Simulation summary

formula	case	functional	remark	Si 2p3/2 core ionization energy (relative to the vacuum level of the surface with no adsorbate, calibrated using one experimental peak) [eV]	Si 2p3/2 core-level shift with respect to the substrate line [eV]	Si 2p3/2 CLS in the initial-state approximation, relative to the substrate peak [eV]	relaxation contribution to the Si 2p3/2 chemical shift with respect to the substrate peak [eV]
Si(100)-(2×1), with one H on each dimer atom	surface Si atom (bonded to H and 2 Si, and to Cl of the adsorbate; level with the adsorbate-free surface's top heavy atom) beside reacted GeCl4 (split into Cl3Ge (on Si) and Cl (on Si)), coverage 0.85 per nm²	r²SCAN ΔSCF on r²SCAN+rVV10 geometries	its lab check passed, but had no case like this; other products may be lower	105.00	1.15	0.67	0.48
dehydrated amorphous SiO2 with strained, exposed Si sites and 1.4 free OH/nm²	surface Si atom (bonded to 3 O, and to C of the adsorbate; 1.4 Å below the adsorbate-free surface's top heavy atom) beside reacted AlMe3 (split into C2H6Al (on O) and CH3 (on Si)), at a coverage of 0.69/nm²	r²SCAN ΔSCF on r²SCAN+rVV10 geometries	its lab check passed, but had no case like this; one small patch, and a learned potential made the glass; the surface is metastable, as it has a lower form; other products may be lower	108.67	-0.14	-0.02	-0.12